Q: What does r²SCAN give for Zn6YCa2 (space group P6/mmm)?
A: The perceptual lightness L* is 87, the CIELAB red-green coordinate a* is 1, the CIELAB b* is 6 and the chroma (C*_ab) is 6.

Task: estimate the r²SCAN+rVV10 result for PuAgKCl5 (space group C2/c).
Answer: local magnetic moment on Pu 4.70 μ_B

Task: estimate the r²SCAN result for Ca8In2Ge (space group C2/m).
Answer: avg. Bader vol. (Ca) 19.3 Å^3, avg. Bader vol. (In) 69.2 Å^3 and avg. Bader vol. (Ge) 61.2 Å^3

Task: estimate the r²SCAN result for GdCeAs (space group I4/mmm).
Answer: imaginary part of the dielectric constant due to interband transitions at 3 eV 13 and imaginary part of the dielectric constant due to interband transitions at 5 eV 8.0

Q: What does r²SCAN+rVV10 give for PtRbP (space group P-6m2)?
A: The Rb-site V_zz is -9.74 ×10²¹ V/m², the rubidium electric field gradient (EFG) asymmetry parameter is 0.00, the magnitude of the Rb quadrupole coupling constant is 31.4 MHz, the position of the highest-frequency peak in the rubidium NQR spectrum is 15.7 MHz, the P-site V_zz is 2.29 ×10²¹ V/m² and the phosphorus electric field gradient (EFG) asymmetry parameter is 0.00.

Q: What does r²SCAN shifted to the HSE06 gap give for V2ULi2S6 (space group C2/m)?
A: The calculated absorption onset relative to the band gap is 0.12 eV and the lowest photon energy with direct absorption coefficient α_dir ≥ 10 μm⁻¹ is 1.14 eV.

Q: What does r²SCAN give for orthorhombic perovskite gadolinium orthogallate?
A: The max. atomic-sphere spin moment m_s is 6.86 μ_B and the energy of the lowest competing magnetic order relative to the lowest altermagnetic order is -0.6 meV per magnetic atom.

Task: estimate the r²SCAN result for V2KS3 (space group Cmcm).
Answer: V–S nearest-neighbor distance 2.24 angstrom and K–S nearest-neighbor distance 3.20 angstrom